We ran HSE06@PBE on the (100) surface plane of alpha-cadmium sulfate (6.5-Å-thick slab) and found that its electron affinity is 4.08 eV. When the (11-20) surface plane of Zn2Cd3S3Se2 in R3m (4.0-Å-thick slab) is calculated with r²SCAN+D3(BJ), the electron affinity is 3.56 eV.